Task: estimate the DFT-HSE06 result for an O vacancy with added N near the interface of amorphous SiO2 on amorphous InGaZnO4 (model 2) (3.2 Å into the amorphous InGaZnO4 from interface 1) (remark: one site in one model).
Answer: total spin magnetic moment (q = -1) 0.00 Bohr magnetons, shortest bond distance from the N atom, to a neighbouring Ga, charge state -1 1.883 angstrom and Q(N) from IAO analysis, charge state -1 -1.26 e

Q: What does transition-state theory on ωB97M-V give for the gas-phase reaction InH2(tBu) → InH + isobutane (remark: not checked against measurements; spin-contaminated)?
A: The log10[k∞(200 °C)/s⁻¹] is -8.7, the log10[k∞(300 °C)/s⁻¹] is -4.8 and the log10[k∞(400 °C)/s⁻¹] is -2.0.

Q: What does r2SCAN-D4//ωB97X-D3(BJ) give for the gas-phase ion-pair formation e⁻ + SiI(NMe2) → Si(NMe2)⁺ + I⁻ + e⁻ (remark: not checked against measurements)?
A: The E_th (thermochemical, 0 K) is 6.57 eV.

Q: What does DD-RSH-CAM give for B substituting for Si in β-Si3N4 (remark: this method missed its lab check)?
A: The lowest thermodynamically stable charge state is -1 e.